First-principles data

Ga1 O6 Sc3 (space group No. 148), neutral Sc<sub>Ga</sub>, 40-atom simulation cell, with respect to the elemental phases; SevenNet-0+D3(BJ) (machine-learned potential); formation energy: -4.4 eV